Computed values

Compound & Symmetry & Case & Method & Remark & Result \\
\hline
chalcopyrite cadmium silicon diphosphide & - & Hᵢ & r2SCAN with HSE06 band edges & - & (+/-) thermodynamic transition level above the valence band edge 1.46 eV; (+/-) thermodynamic transition level below the conduction band edge 0.55 eV \\
chalcopyrite ZnSnN2 & I-42d & Sn on Zn's site & HSE06 hybrid DFT & further charges may be stable & (2+/+) thermodynamic transition level above the valence band edge 1.14 eV; (2+/+) thermodynamic transition level below the conduction band edge 0.03 eV; (+/0) thermodynamic transition level above the valence band edge 1.17 eV; (+/0) thermodynamic transition level below the conduction band edge 0.00 eV \\
Cd₂OSe & I4̄2d & Cd_{Se} & HSE06 hybrid DFT & - & (2+/+) thermodynamic transition level above the valence band edge 0.80 eV; (2+/+) thermodynamic transition level below the conduction band edge 0.03 eV; (+/0) thermodynamic transition level above the valence band edge 0.84 eV; (+/0) thermodynamic transition level below the conduction band edge 0.00 eV \\
SrSnV₂O₈ & C2/c & La_{Sr} & HSE06 hybrid DFT & further charges may be stable & (+/0) thermodynamic transition level above the valence band edge 3.78 eV; (+/0) thermodynamic transition level below the conduction band edge 1.08 eV \\
gamma-dimagnesium silicate & - & P_{Si} & DD-RSH-CAM & - & (+/-) thermodynamic transition level above the valence band edge 7.81 eV; (+/-) thermodynamic transition level below the conduction band edge 1.38 eV \\
Ge(SeO₃)₂ & P2₁/c & V_{O}, site 4e at 0.28 0.16 0.98 & HSE06 hybrid DFT & further charges may be stable & (2+/+) thermodynamic transition level above the valence band edge 1.77 eV; (2+/+) thermodynamic transition level below the conduction band edge 4.06 eV; (+/0) thermodynamic transition level above the valence band edge 2.58 eV; (+/0) thermodynamic transition level below the conduction band edge 3.25 eV; (0/2-) thermodynamic transition level above the valence band edge 4.67 eV; (0/2-) thermodynamic transition level below the conduction band edge 1.16 eV \\
quartz (silicon(IV) oxide) & P3₂21 & (V_{O} + C_{O}) complex & r2SCAN meta-GGA & the host may rearrange around C_O–v_O(+4); C_O–v_O(+4) may not be converged; C_O–v_O(+2) has rearranged away from the named sites; the host may rearrange around C_O–v_O(+2); a lower state of C_O–v_O(+2) may be missing; C_O–v_O(+2) may not be converged & (4+/2+) thermodynamic transition level above the valence band edge -0.52 eV \\
Sr2YTaO6 & P21/c & N on O's site, site 4e at 0.35 0.23 0.04 & r2SCAN with HSE06 band edges & further charges may be stable & (3+/2+) thermodynamic transition level above the valence band edge 1.11 eV; (3+/2+) thermodynamic transition level below the conduction band edge 4.36 eV; (2+/0) thermodynamic transition level above the valence band edge 1.84 eV; (2+/0) thermodynamic transition level below the conduction band edge 3.63 eV; (0/-) thermodynamic transition level above the valence band edge 2.21 eV; (0/-) thermodynamic transition level below the conduction band edge 3.26 eV \\
Lu₅GaS₉ & P1̄ & Ga_{S}, site 2i at 0.35 0.68 0.28 & HSE06 hybrid DFT & - & (3+/2+) thermodynamic transition level above the valence band edge 1.07 eV; (3+/2+) thermodynamic transition level below the conduction band edge 1.68 eV; (2+/+) thermodynamic transition level above the valence band edge 1.34 eV; (2+/+) thermodynamic transition level below the conduction band edge 1.42 eV \\
theta-aluminum(III) oxide & C2/m & (Mg_{Al} + Mg_{Al}) complex & HSE06 hybrid DFT & - & (+/0) thermodynamic transition level above the valence band edge 0.50 eV; (+/0) thermodynamic transition level below the conduction band edge 6.07 eV; (0/-) thermodynamic transition level above the valence band edge 0.71 eV; (0/-) thermodynamic transition level below the conduction band edge 5.86 eV; (-/2-) thermodynamic transition level above the valence band edge 1.01 eV; (-/2-) thermodynamic transition level below the conduction band edge 5.56 eV \\
monoclinic hafnium(IV) oxide & P2₁/c & (Si_{Hf} + Mg_{Hf}) complex & HSE06 hybrid DFT & some electrons of Mg_Hf–Si_Hf(-3) may be the host's own & (2-/3-) thermodynamic transition level above the valence band edge 5.02 eV; (2-/3-) thermodynamic transition level below the conduction band edge 0.66 eV \\
ordered Mg₀.₂₅Cd₀.₅Zn₀.₂₅Se & I4̄ & Al_{Mg} & r2SCAN+rVV10 with HSE06 band edges & - & (+/0) thermodynamic transition level above the valence band edge 2.20 eV; (+/0) thermodynamic transition level below the conduction band edge 0.03 eV \\
CaSn(BO3)2 & R-3 & Sb on Sn's site & HSE06 hybrid DFT & - & (+/-) thermodynamic transition level above the valence band edge 4.07 eV; (+/-) thermodynamic transition level below the conduction band edge 1.81 eV \\
monoclinic zirconium(IV) oxide & - & Zrᵢ & HSE06 hybrid DFT & further charges may be stable & (4+/3+) thermodynamic transition level above the valence band edge 2.92 eV; (4+/3+) thermodynamic transition level below the conduction band edge 2.34 eV; (3+/2+) thermodynamic transition level above the valence band edge 3.66 eV; (3+/2+) thermodynamic transition level below the conduction band edge 1.59 eV; (2+/+) thermodynamic transition level above the valence band edge 4.03 eV; (2+/+) thermodynamic transition level below the conduction band edge 1.23 eV \\
Ba2Si & Pnma & interstitial H & HSE06 hybrid DFT & - & (+/0) thermodynamic transition level above the valence band edge 0.30 eV; (+/0) thermodynamic transition level below the conduction band edge 0.00 eV \\
LiNbO3-type magnesium titanium trioxide & - & V_{O} & HSE06 hybrid DFT & further charges may be stable & (2+/+) thermodynamic transition level above the valence band edge 3.75 eV; (2+/+) thermodynamic transition level below the conduction band edge 1.36 eV; (+/0) thermodynamic transition level above the valence band edge 4.27 eV; (+/0) thermodynamic transition level below the conduction band edge 0.84 eV \\